Computed values

PBEsol predicts that BaAg2Se2 [I4/mmm] has a Voigt–Reuss–Hill shear modulus of 22.28 GPa, a Young's modulus E in the Hill approximation of 59.16 GPa, a C11 of 96.56 GPa, a C12 of 33.90 GPa and a C13 of 41.20 GPa.
PBEsol predicts that Cs3K3Br2ClI3 [Cm] has a Voigt–Reuss–Hill shear modulus of 5.95 GPa, a Young's modulus E in the Hill approximation of 15.39 GPa, a highest Γ-point phonon frequency of the simulation cell of 114.5 cm^-1, an excess enthalpy over a mechanical mixture of R3m CsKBrI and R3m CsKClI of 0.924 meV atom⁻¹, a ν_VRH of 0.292 and a longitudinal acoustic velocity (polycrystalline average) of 2.421 km/s.
r2SCAN gives Si2S3O [C2] a Voigt–Reuss–Hill shear modulus of 26.30 GPa, a Young's modulus E in the Hill approximation of 62.21 GPa, a highest Γ-point phonon frequency of the simulation cell of 970.0 cm^-1, an excess enthalpy over a mechanical mixture of I-42d SiS2 and I-42d SiO2 of 72.55 meV atom⁻¹, a ν_VRH of 0.183 and a longitudinal acoustic velocity (polycrystalline average) of 5.469 km/s.
PET-OMat-S (machine-learned potential) gives SnGe3SSe3 [R3m] a Voigt–Reuss–Hill shear modulus of 20.55 GPa, a Young's modulus E in the Hill approximation of 51.40 GPa, a C11 of 77.08 GPa, a C12 of 22.44 GPa, a C13 of 23.71 GPa and a C33 of 36.13 GPa.
PBEsol predicts that CsGeO6I [P312, No. 149] has a Voigt–Reuss–Hill shear modulus of 26.82 GPa, a Young's modulus E in the Hill approximation of 69.61 GPa, a C11 of 160.5 GPa, a C12 of 70.98 GPa and a C13 of 17.74 GPa.
PET-OMat-S (machine-learned potential) gives Ta4Cr3 [P6/mmm, No. 191] a Voigt–Reuss–Hill shear modulus of 93.18 GPa, a Young's modulus E in the Hill approximation of 245.2 GPa, a C11 of 351.1 GPa, a C12 of 160.8 GPa, a C13 of 152.0 GPa and a C33 of 366.4 GPa.
SevenNet-l3i5 (machine-learned potential) gives Mg3Hf2 [R-3m, No. 166] a Voigt–Reuss–Hill shear modulus of 17.20 GPa, a Young's modulus E in the Hill approximation of 45.95 GPa, a C11 of 70.29 GPa, a C12 of 39.18 GPa, a C13 of 25.37 GPa and a C33 of 100.6 GPa.
PET-OMAD-S (machine-learned potential) gives Pt4AsP6N [P1, No. 1] a Voigt–Reuss–Hill shear modulus of 93.07 GPa, a Young's modulus E in the Hill approximation of 236.6 GPa, a highest Γ-point phonon frequency of the simulation cell of 640.4 cm^-1, an excess enthalpy over a mechanical mixture of P21 Pt2P3N and P21 Pt2AsP3 of 35.88 meV atom⁻¹, a ν_VRH of 0.271 and a longitudinal acoustic velocity (polycrystalline average) of 5.529 km/s.